Q: What does TM give for ZrNbCN (Pmma) (+1% (001) biaxial strain, out-of-plane dimension fixed)?
A: The DOS near E_F (about ±0.2 eV) is 0.251 states/eV per atom, the energy relative to the unstrained structure is 4.805 meV atom⁻¹ and the direction-averaged in-plane stress σ_ip (positive for tension) is 6.738 GPa.